Calculated properties

compound	symmetry	case	theory	remark	result
orthorhombic Ba2Au3Ge	Pmm2, no. 25	V_Ba (q = 0) (next to 8 Au and 4 Ge), 24-atom cell	GGA-PBEsol	-	D(E) averaged from about 0.4 eV below to about 0.4 eV above EF 0.459 states/eV per atom
hexagonal CaVB4	P6/mmm, no. 191	v_Ca (q = 0), 24-atom cell	r²SCAN	-	D(E) averaged from about 0.4 eV below to about 0.4 eV above EF 0.260 states/eV per atom
orthorhombic ScGe	Cmcm, no. 63	-	BEEF-vdW	-	D(E) averaged from about 0.4 eV below to about 0.4 eV above EF 0.528 states/eV per atom
tetragonal ordered YbSb2O4Br0.5Cl0.5	I4/mmm, no. 139	-	GGA-PBEsol	-	D(E) averaged from about 0.4 eV below to about 0.4 eV above EF 0.314 states/eV per atom; formation energy referenced to the P4/mmm phases of YbSb2O4Br and YbSb2O4Cl -0.886 meV/atom
orthorhombic MgPt3	Cmmm, no. 65	Ag_Pt (next to 4 Mg and 8 Pt), 2.78% Ag	GGA-PBEsol	-	D(E) averaged from about 0.4 eV below to about 0.4 eV above EF 0.629 states/eV per atom
tetragonal Ba2Fe2OSe2F2	I4/mmm, no. 139	-	DFT-LDA	-	D(E) averaged from about 0.4 eV below to about 0.4 eV above EF 0.456 states/eV per atom; electron spin polarization in an energy window around EF -74.10 %; maximum site-projected spin moment 3.451 Bohr magnetons
ScIr2NiB	P4/mmm	-	DFT-LDA	doubtful: the average over energy may be far from the value at the Fermi level itself, and can even change the other way	D(E) averaged from about 0.4 eV below to about 0.4 eV above EF 0.326 states/eV per atom
tetragonal Rh2PdZn3	P4/mmm, no. 123	-	r²SCAN	-	D(E) averaged from about 0.4 eV below to about 0.4 eV above EF 0.432 states/eV per atom
monoclinic Nb4Pd9Pt3	Cm, no. 8	-	r²SCAN	-	D(E) averaged from about 0.4 eV below to about 0.4 eV above EF 0.513 states/eV per atom; formation energy referenced to the Pmmn phases of NbPt3 and NbPd3 -30.78 meV/atom
monoclinic Ti3VSi8	C2, no. 5	Bi_Si (site 5 of 6), 1 in 24	r²SCAN	-	D(E) averaged from about 0.4 eV below to about 0.4 eV above EF 0.415 states/eV per atom
tetragonal Hf2RhAu3	P4mm, no. 99	-	GGA-PBEsol	-	D(E) averaged from about 0.4 eV below to about 0.4 eV above EF 0.447 states/eV per atom
cubic ZrNiCu4	F-43m, no. 216	-	r²SCAN+rVV10	-	D(E) averaged from about 0.4 eV below to about 0.4 eV above EF 0.462 states/eV per atom
B2 NiMn	Pm-3m, no. 221	Pb_Mn, 1 in 16	MVS	-	D(E) averaged from about 0.4 eV below to about 0.4 eV above EF 0.504 states/eV per atom; electron spin polarization in an energy window around EF -40.16 %; cell spin magnetic moment 70.73 Bohr magnetons; maximum site-projected spin moment 3.834 Bohr magnetons
Cu3AsS4	I-42m	Cd substituting for As, 1 in 4	r²SCAN	-	D(E) averaged from about 0.4 eV below to about 0.4 eV above EF 0.433 states/eV per atom
rhombohedral HfTaVC2	R3m, no. 160	-	TM	-	D(E) averaged from about 0.4 eV below to about 0.4 eV above EF 0.450 states/eV per atom
cubic Sc2PdAg	Fm-3m, no. 225	Sc_Pd (q = 0), 32-atom cell	HSE	-	D(E) averaged from about 0.4 eV below to about 0.4 eV above EF 0.587 states/eV per atom
tetragonal Ca8Sb5Te	I-4, no. 82	-	BEEF-vdW	-	D(E) averaged from about 0.4 eV below to about 0.4 eV above EF 0.490 states/eV per atom
trigonal Ti2CuAl	P3m1, no. 156	-	r²SCAN	-	D(E) averaged from about 0.4 eV below to about 0.4 eV above EF 0.859 states/eV per atom
Cr5Ir	P4/mmm	-	r²SCAN+rVV10	doubtful	D(E) averaged from about 0.4 eV below to about 0.4 eV above EF 0.654 states/eV per atom; electron spin polarization in an energy window around EF 76.29 %; maximum site-projected spin moment 2.623 Bohr magnetons
orthorhombic BaAg2In2	Cmme, no. 67	-	r²SCAN+SOC	-	D(E) averaged from about 0.4 eV below to about 0.4 eV above EF 0.576 states/eV per atom
Ta3V2C5	R-3m	neutral Ta vacancy (site 1 of 2), 40-atom cell	r²SCAN-L	-	D(E) averaged from about 0.4 eV below to about 0.4 eV above EF 0.365 states/eV per atom
Cr3C2	Cmcm	N substituting for C (6-fold site), 1 in 12	HSE12s	doubtful: the cells may differ in a second way, such as a distortion that only some of them made, so their differences needn't come from the stated change	D(E) averaged from about 0.4 eV below to about 0.4 eV above EF 0.432 states/eV per atom
tetragonal Pt2Si	-	-	HISS	-	D(E) averaged from about 0.4 eV below to about 0.4 eV above EF 0.198 states/eV per atom
CeNi2P2	I4/mmm	neutral Ce vacancy, 25-atom cell	GGA-PBEsol	doubtful: the average over energy may be far from the value at the Fermi level itself, and can even change the other way	D(E) averaged from about 0.4 eV below to about 0.4 eV above EF 1.289 states/eV per atom
cubic ScPdAuZn	F-43m, no. 216	Au_Pd (q = 0), 32-atom cell	GGA-PBEsol	-	D(E) averaged from about 0.4 eV below to about 0.4 eV above EF 0.471 states/eV per atom
orthorhombic V15Mn	Cmmm, no. 65	Ta_V (site 1 of 7), 1 in 30	HSE	doubtful: it relaxed to a cell whose proportions differ from the given one's by over 8%	D(E) averaged from about 0.4 eV below to about 0.4 eV above EF 0.988 states/eV per atom
YTiNbIr2	I-4m2	-	HSE	-	D(E) averaged from about 0.4 eV below to about 0.4 eV above EF 0.515 states/eV per atom
Mg2WMoO6	R3	Sb substituting for Mg (site 1 of 2), 1 in 8	HSE	-	D(E) averaged from about 0.4 eV below to about 0.4 eV above EF 0.034 states/eV per atom; electron spin polarization in an energy window around EF -99.69 %; cell spin magnetic moment 7 Bohr magnetons; maximum site-projected spin moment 1.885 Bohr magnetons
tetragonal Ca2AgIn5	I4/mmm, no. 139	V_Ca (q = 0), 32-atom cell	HSE03	-	D(E) averaged from about 0.4 eV below to about 0.4 eV above EF 0.434 states/eV per atom
tetragonal ordered Zr2.5Ti0.5Zn2	P4/mmm, no. 123	V_Zn (q = 0) (site 1 of 2), 40-atom cell	HSE	-	D(E) averaged from about 0.4 eV below to about 0.4 eV above EF 0.656 states/eV per atom
Zr4NbAu3	P4/mmm	Sc substituting for Nb, 1 in 4	HSE	doubtful: it relaxed to a cell whose proportions differ from the given one's by over 8%	D(E) averaged from about 0.4 eV below to about 0.4 eV above EF 0.807 states/eV per atom
hexagonal BaAu2Sn	P6_3/mmc, no. 194	Pb_Sn, 1 in 8	r²SCAN	-	D(E) averaged from about 0.4 eV below to about 0.4 eV above EF 0.460 states/eV per atom